Computed values

Calculations on gaseous Cu(OAc)2⁺ (singlet, cation of: bis(acetato)copper) with ωB97M-V//ωB97X-D3(BJ) yield an electronic energy of the triplet relative to the singlet of 0.67 eV.